Formula; System; Method; Remark; Bottom-to-top interlayer electron transfer Δn [×10¹² cm⁻²]
AbA BcB-stacked Janus bilayer WSSe (S-W-Se/Se-W-S); under a vertical pressure of 4 GPa, sites lettered from the bottom, anions in capitals; r2SCAN+rVV10; not checked against measurements; 2.53